At the RPA, on RPBE's structures level, the (10-11) surface of TaN (P-62m) (sites: 2) shows an adsorption energy of CO in the random phase approximation of -1.30 eV.

According to the study of adsorption in the RPA (on RPBE's orbitals and r2SCAN+rVV10's structures), a (110)-oriented InScAg2S4 surface (P2/m) (sites: 1) has an adsorption energy of CO in the random phase approximation of -0.42 eV.

According to RPA, on RPBE's structures, a (10-10)-oriented Sn2AuIr surface (P-3m1) (sites: 2) has an adsorption energy of CO in the random phase approximation of -0.94 eV.

According to RPA, on RPBE's structures, a (100)-oriented B20 CoGe surface (P213) (sites: 2) has an adsorption energy of CO in the random phase approximation of -1.54 eV.

At the RPA, on RPBE's structures level, a (001)-oriented Al3Au7Ag2O6 surface (C2/m) (sites: 2) shows an adsorption energy of CO in the random phase approximation of -2.76 eV.

According to RPA, on RPBE's structures, a (001)-oriented PdRh2Mg5 surface (Immm) (sites: 2) (remark: relaxed again to a volume 11% larger than its try's) has an adsorption energy of CO in the random phase approximation of -0.14 eV.

At the RPA, on RPBE's structures level, the (001) surface of ZrP2 (P4/nmm) (sites: 2) shows an adsorption energy of CO in the random phase approximation of -0.30 eV.

According to the study of adsorption in the RPA (on RPBE's orbitals and r2SCAN+rVV10's structures), a (0001)-oriented NbCrCoNiO6 surface (R-3) (sites: 1) has an adsorption energy of CO in the random phase approximation of -0.99 eV.

At the RPA, on RPBE's structures level, the (001) surface of Ni3Al2Si3 (P4/nmm) shows an adsorption energy of CO in the random phase approximation of -1.03 eV.

According to RPA, on RPBE's structures, a (111)-oriented InCuPdNi surface (Pmmm) (sites: 2) has an adsorption energy of CO in the random phase approximation of -1.31 eV.

At the RPA, on RPBE's structures level, a (0001)-oriented Pd2V4C3 surface (P-3m1) shows an adsorption energy of CO in the random phase approximation of -0.63 eV.

At the RPA, on RPBE's structures level, a (11-20)-oriented BiRh3Mg3 surface (R-3m) shows an adsorption energy of CO in the random phase approximation of -1.66 eV.